Calculated properties

Formula; Case; Functional; Harmonic vibrational frequency of mode 1 of 4 (ascending order) [1/cm]; Harmonic vibrational frequency of mode 2 of 4 (ascending order) [1/cm]; Harmonic vibrational frequency of mode 3 of 4 (ascending order) [1/cm]; Harmonic vibrational frequency of mode 4 of 4 (ascending order) [1/cm]
gaseous NiOCl; name: chlorooxonickel; ωB97X-D3(BJ); 114; 122; 355; 472